DFT results

[GGA-PBEsol] CoPt, slab model of the (001) surface, approximately 9 Å thick, {311} in cubic notation: net magnetization = 1.16 μ_B/atom
[DFT-LDA] molysite (ferric chloride) (R-3) (remark: not the ground state): net magnetization = 1.25 μ_B/atom
[WC] (0001)-oriented hcp nickel surface, film 8.0 angstroms in thickness: net magnetization = 0.65 μ_B/atom
[WC] nickel oxide (NiO), slab model of the (001) surface, approximately 8 Å thick, with Mg on the outermost Ni sites: net magnetization = 0.46 μ_B/atom
[GGA-PBEsol] (100)-oriented FeCoTe2 surface (Imm2), film 5.9 angstroms in thickness: net magnetization = 0.44 μ_B/atom
[DFT-LDA] FeNiB2, slab model of the (010) surface, ~9 Å thick, indexed on the ordered crystal's axes, outermost Fe replaced by Mn: net magnetization = 0.14 μ_B/atom
[GGA-PBE] CrNbS4 (Cm): net magnetization = 0.10 μ_B/atom
[GGA-PBE] Rh2Co4Ni (Imm2), (100) surface, 6.5 Å film: net magnetization = 1.27 μ_B/atom